First-principles data

| Compound | Space group | Case | Method | Remark | Result |
|---|---|---|---|---|---|
| a-InGaO (In:Ga = 3:1) | - | In atom (neighbours O at 2.05, 2.06, 2.28, 2.34 and 2.55 Å; H at 1.88 Å; nearest metal In at 3.19 Å; 1.8 Å from the defect) at an O vacancy holding two H (charge +2; as one H on metal and a hydroxyl; the missing O was bonded to 3 In; nearest metals In at 1.8 Å, In at 2.2 Å, In at 2.3 Å, In at 3.7 Å and In at 3.7 Å) | HSE06 ΔSCF on r²SCAN geometries | not checked against measurements; a learned potential made the glass; without the cell's charged background, about 0.2 eV higher per unit of positive charge | core-level In 3d binding-energy shift (relative to its element's mean in the defect-free film) 0.49 eV |
| amorphous form of InGaZnO4 | - | In atom (neighbours O at 1.98, 2.26, 2.35, 2.39 and 2.51 Å; H at 1.79 Å; nearest metal Ga at 3.10 Å; 1.79 Å from the defect) at an O vacancy holding two H (charge +2; as one H on metal and a hydroxyl; the missing O was bonded to 3 In and 1 Zn; nearest metals In at 2.0 Å, In at 2.3 Å, In at 2.4 Å, Zn at 2.4 Å and Zn at 3.0 Å) | LAK ΔSCF on r²SCAN geometries | not checked against measurements; a learned potential made the glass; without the cell's charged background, about 0.2 eV higher per unit of positive charge | core-level In 3d binding-energy shift (relative to its element's mean in the defect-free film) 0.46 eV |
| amorphous In-Zn oxide (In:Zn = 1:1) | - | In atom (neighbours O at 2.15, 2.17, 2.19 and 2.24 Å; H at 1.80 Å; nearest metal Zn at 2.96 Å; 1.8 Å from the defect) at interstitial H (charge -1; as H on metal; nearest metals In at 1.8 Å, Zn at 2.3 Å, Zn at 2.7 Å, Zn at 2.9 Å and Zn at 3.0 Å) | LAK ΔSCF on r²SCAN geometries | not checked against measurements; a learned potential made the glass; usually not the lowest form at this charge; includes a lasting rearrangement of the glass; without the cell's charged background, about 0.2 eV higher per unit of positive charge | core-level In 3d binding-energy shift (relative to its element's mean in the defect-free film) -0.30 eV |
| amorphous In-Ga-Zn-O (In:Ga:Zn = 3:1:2) | - | In atom (neighbours O at 2.05, 2.06, 2.14, 2.14 and 2.20 Å; nearest metal In at 3.23 Å; 2.59 Å from the defect) at an O vacancy (charge +2; the missing O was bonded to 3 In; nearest metals In at 2.1 Å, In at 2.2 Å, In at 2.6 Å, In at 2.7 Å and Zn at 3.6 Å) | r²SCAN ΔSCF | not checked against measurements; a learned potential made the glass; without the cell's charged background, about 0.2 eV higher per unit of positive charge | core-level In 3d binding-energy shift (relative to its element's mean in the defect-free film) 0.46 eV |
| amorphous In-Ga-Zn-O (In:Ga:Zn = 4:1:1) | - | In atom (neighbours O at 2.11, 2.15, 2.17, 2.21 and 2.27 Å; nearest metal Ga at 3.29 Å; 2.17 Å from the defect) at an O vacancy (charge +2; the missing O was bonded to 3 In and 1 Ga; nearest metals In at 2.2 Å, Ga at 2.2 Å, In at 2.4 Å, In at 2.7 Å and Zn at 3.0 Å) | r²SCAN ΔSCF | not checked against measurements; a learned potential made the glass; includes a lasting rearrangement of the glass; without the cell's charged background, about 0.2 eV higher per unit of positive charge | core-level In 3d binding-energy shift (relative to its element's mean in the defect-free film) 0.69 eV |
| a-InGaO (In:Ga = 2:1) | - | In atom (neighbours O at 2.11, 2.17, 2.23, 2.26, 2.38 and 2.61 Å; H at 1.86 Å; nearest metal Ga at 3.00 Å; 1.86 Å from the defect) at an O vacancy holding one H (charge -1; as H on metal; the missing O was bonded to 2 In and 1 Ga; nearest metals In at 1.4 Å, In at 1.9 Å, Ga at 2.2 Å, In at 3.4 Å and In at 3.4 Å) | LAK ΔSCF on r²SCAN geometries | not checked against measurements; a learned potential made the glass; metals trap two of the electrons, and in HSE06 such forms are almost never as stable as charge +1; without the cell's charged background, about 0.2 eV higher per unit of positive charge | core-level In 3d binding-energy shift (relative to its element's mean in the defect-free film) -0.42 eV |
| HfO2-covered, indium-terminated InP(001) | - | In atom (bonded to 2 O at 2.12 to 2.14 Å and 2 P at 2.54 to 2.57 Å; 0.6 Å into the InP from the interface) in a stack | PBEsol ΔSCF on HSE06 geometries | atoms' shifts narrowly missed their lab check; one small model of the interface | core-level In 3d binding-energy shift (relative to the mean line inside the InP) 0.07 eV; initial-state part of the In 3d shift (relative to the mean line inside the InP) -0.25 eV; final-state (screening) part of the In 3d shift (relative to the mean line inside the InP) 0.32 eV |
| amorphous form of In2O3 | - | metal atom (of those within 4 Å) whose 1s level changes most at interstitial H (charge +1) | LAK ΔSCF on r²SCAN geometries | not checked against measurements; a learned potential made the glass; without the cell's charged background, about 0.2 eV higher per unit of positive charge; some sites aren't minima in HSE06; some sites include a lasting rearrangement of the glass | core-level In 3d binding-energy shift (relative to its element's mean in the defect-free film, mean over 16 sites where that is In) 0.27 eV; core-level In 3d binding-energy shift (relative to its element's mean in the defect-free film, lowest of 16 sites where that is In) -0.15 eV; core-level In 3d binding-energy shift (relative to its element's mean in the defect-free film, highest of 16 sites where that is In) 0.86 eV; core-level In 3d binding-energy shift (relative to its element's mean in the defect-free film, mean over the 8 sites where it's bonded to 5 O) 0.30 eV; core-level In 3d binding-energy shift (relative to its element's mean in the defect-free film, mean over the 7 sites where it's bonded to 6 O) 0.15 eV |
| a-InGaO (In:Ga = 1:1) | - | In atom (neighbours O at 2.10, 2.21, 2.22 and 2.28 Å; H at 1.77 Å; nearest metal Ga at 3.29 Å; 1.77 Å from the defect) at interstitial H (charge -1; as H on metal; nearest metals In at 1.8 Å, Ga at 2.7 Å, In at 2.8 Å, Ga at 2.9 Å and Ga at 3.1 Å) | LAK ΔSCF on r²SCAN geometries | not checked against measurements; a learned potential made the glass; usually not the lowest form at this charge; without the cell's charged background, about 0.2 eV higher per unit of positive charge | core-level In 3d binding-energy shift (relative to its element's mean in the defect-free film) -0.30 eV |
| a-InZnO (In:Zn = 2:1) | - | In atom (neighbours O at 2.01, 2.10, 2.11 and 2.15 Å; nearest metal In at 3.33 Å; 2.13 Å from the defect) at an O vacancy (charge +2; the missing O was bonded to 3 In; nearest metals In at 2.1 Å, In at 2.6 Å, In at 3.4 Å, In at 3.5 Å and In at 3.5 Å) | LAK ΔSCF on r²SCAN geometries | not checked against measurements; a learned potential made the glass; without the cell's charged background, about 0.2 eV higher per unit of positive charge | core-level In 3d binding-energy shift (relative to its element's mean in the defect-free film) 0.35 eV |
| amorphous In-Ga-Zn-O (In:Ga:Zn = 2:1:1) | - | In atom (neighbours O at 2.05, 2.07, 2.15, 2.21 and 2.33 Å; nearest metal In at 3.16 Å; 2.75 Å from the defect) at interstitial H (charge +1; as a hydroxyl; nearest metals Ga at 2.5 Å, Zn at 2.6 Å, In at 2.7 Å, Zn at 2.8 Å and In at 3.0 Å) | HSE06 ΔSCF on r²SCAN geometries | not checked against measurements; a learned potential made the glass; includes a lasting rearrangement of the glass; without the cell's charged background, about 0.2 eV higher per unit of positive charge | core-level In 3d binding-energy shift (relative to its element's mean in the defect-free film) 0.38 eV |
| amorphous In-Ga-Zn-O (In:Ga:Zn = 1:1:2) | - | In atom (neighbours O at 2.07, 2.10, 2.13, 2.15 and 2.38 Å; nearest metal Ga at 3.10 Å), defect-free, melt-quenched sample 3 | LAK ΔSCF on r²SCAN geometries | not checked against measurements; a learned potential made the glass | core-level In 3d binding-energy shift (relative to its element's mean in the defect-free film) 0.10 eV |
| amorphous In-Ga-Zn-O (In:Ga:Zn = 2:2:1) | - | In atom (with a share of the trapped electrons; neighbours O at 2.15, 2.17 and 2.36 Å; nearest metal Ga at 2.69 Å; 3.96 Å from the defect) at interstitial H (charge -1; as a hydroxyl; nearest metals Zn at 2.5 Å, Ga at 2.5 Å, In at 2.7 Å, Ga at 2.8 Å and Ga at 2.8 Å) | HSE06 ΔSCF on r²SCAN geometries | not checked against measurements; a learned potential made the glass; metals trap two of the electrons, and in HSE06 such forms are almost never as stable as charge +1; without the cell's charged background, about 0.2 eV higher per unit of positive charge | core-level In 3d binding-energy shift (relative to its element's mean in the defect-free film) -0.01 eV |
| amorphous In-Ga-Zn-O (In:Ga:Zn = 1:2:1) | - | In atom (with a share of the trapped electrons; neighbours O at 2.14, 2.20, 2.25, 2.26 and 2.27 Å; nearest metal Ga at 2.81 Å; 2.0 Å from the defect) at an O vacancy holding one H (charge -1; as H on metal; the missing O was bonded to 1 In, 2 Ga and 1 Zn; nearest metals Ga at 1.8 Å, In at 2.0 Å, In at 2.2 Å, Zn at 2.5 Å and In at 3.2 Å) | r²SCAN ΔSCF | not checked against measurements; a learned potential made the glass; the structure isn't a minimum in HSE06; metals trap two of the electrons, and in HSE06 such forms are almost never as stable as charge +1; without the cell's charged background, about 0.2 eV higher per unit of positive charge | core-level In 3d binding-energy shift (relative to its element's mean in the defect-free film) -0.48 eV |
| zinc-blende InP | #216 | antisite P on the In sublattice (P_In), charge +2, atom: In with 4 P at 2.54 to 2.68 Å, 4.1 Å from the defect | PBEsol ΔSCF on r²SCAN geometries | such values missed their lab check, which had only other elements; one k-point can split like atoms by about 0.3 eV | core-level In 3d binding-energy shift (relative to the perfect crystal) 0.53 eV |
| amorphous In-Ga-Zn oxide (In:Ga:Zn = 4:2:3) | - | In atom (with a share of the trapped electrons; neighbours O at 2.06, 2.11, 2.22 and 2.36 Å; nearest metal In at 2.72 Å; 3.79 Å from the defect) at interstitial H (charge -1; as a hydroxyl; nearest metals Zn at 2.4 Å, Ga at 2.5 Å, Zn at 3.0 Å, In at 3.2 Å and Ga at 3.3 Å) | LAK ΔSCF on r²SCAN geometries | not checked against measurements; a learned potential made the glass; it may ionize in a larger cell; metals trap two of the electrons, and in HSE06 such forms are almost never as stable as charge +1; includes a lasting rearrangement of the glass; without the cell's charged background, about 0.2 eV higher per unit of positive charge | core-level In 3d binding-energy shift (relative to its element's mean in the defect-free film) -0.55 eV |